Co3Cu3Sn2 [R-3m] by PBE -> ΔE_f 0.1 eV/atom
Ba2MnHgS4 [P4/mmm] by revPBE -> density of states within about 0.2 eV of the Fermi energy 0.228 states/eV per atom, spin polarization near E_F -71.65 %, max. atomic spin moment m_s 3.904 μB
cubic ordered AlSb₀.₂₅As₀.₇₅ [P-43m, No. 215] by SCAN -> ΔE_f -0.5 eV/atom
Ga2NP [P3m1], at 5 GPa by PBE+D3(BJ) -> atomic volume 15 A^3/atom
spinel MgGa₂O₄, biaxially strained by +1.5% in the (001) plane by GFN1-xTB (tight binding) -> atomic volume 11 A^3/atom
trigonal LiBaLaHf₃O₉ [P3m1, No. 156] by PET-MAD-S 1.6 (machine-learned potential) -> atomic volume 14 A^3/atom
orthorhombic ordered Cd₀.₅Zn₀.₅Se₀.₅Te₀.₅ [Pmm2, No. 25] by LDA -> computed direct gap E_g,dir 0.484 eV
tetragonal Ba₃V₂O₅F₂ [I4/mmm, No. 139] by PBE+U -> max. atomic spin moment m_s 1.820 μB
tetragonal Ti-Nb-Co compound TiNbCo₆ [P4/mmm, No. 123], ε = +2% along [001], all other strain components zero by PBEsol -> mean nearest-neighbour distance 2.515 Å, shortest Ti–neighbor distance in the first coordination shell 2.515 Å, d_max from Ti to its first coordination shell 2.518 Å
monoclinic Hg₄GeS₆ [Cc, No. 9] by HSE06@PBE -> computed energy band gap 1.1 eV
orthorhombic Ti-Ta-Al compound TiTaAl₄ [Amm2, No. 38], under uniaxial strain of -2% in the [010] direction by PBEsol -> density of states within about 0.2 eV of the Fermi energy 0.423 states/eV per atom, strain energy E_s 3.533 meV/atom, tension-positive uniaxial stress -3.548 GPa
orthorhombic Ag₃Zn₃Ge₂ (silver zinc germanide) [Pmm2, No. 25] by PBEsol -> density of states within about 0.2 eV of the Fermi energy 0.329 states/eV per atom